Simulation summary

transition-state theory on optB88-vdW//r2SCAN+rVV10 run on bare copper(111), reaction Ru(EtCp)(dmpd) → Ru(dmpd)* + EtCp* (Ru(EtCp)(dmpd) = (2,4-dimethylpentadienyl)(ethylcyclopentadienyl)ruthenium), 0.88 nm² cell, gas at 10 Pa (remark: r2SCAN+rVV10 missed its lab check on sticking probabilities; crowded by its periodic images; the product can fall back, so it assumes a further step that takes 1 s; the saddle covers only part of the step; with estimated vibrations) finished: log₁₀ of the net reaction rate per surface site (s⁻¹) at 150 °C, side reactions ignored = -7.8, log₁₀ of the net reaction rate per surface site (s⁻¹) at 250 °C, side reactions ignored = -8.9, log₁₀ of the net reaction rate per surface site (s⁻¹) at 350 °C, side reactions ignored = -9.7, log₁₀ of the net reaction rate per surface site (s⁻¹) at 450 °C, side reactions ignored = -10.4
transition-state theory on HSE06-D3(BJ)//r2SCAN+rVV10 run on amorphous Si3N4 with 4.3 NH2 and 4.3 NH per nm², reaction [C2H4S2]H* + MoO2Cl2 → [C2H4S2]MoO2Cl* + HCl at a full inhibitor layer of 1,2-ethanedithiol (bound by ethanedithiol + NH2* → C2H5S2* + NH3; 3.4 per nm²), less one molecule per cell,, 1.16 nm² cell, gas at 10 Pa (remark: not checked against measurements; its edge-sharing tetrahedra may be unusually reactive; one patch of a glass that a learned potential made; the reference layer relaxed to a lower form; the slab has a lower form; with estimated vibrations) finished: log₁₀ of the net reaction rate per surface site (s⁻¹) at 250 °C, side reactions ignored = -1.1, log₁₀ of the net reaction rate per surface site (s⁻¹) at 400 °C, side reactions ignored = -1.0, log₁₀ of the net reaction rate per surface site (s⁻¹) at 550 °C, side reactions ignored = -0.9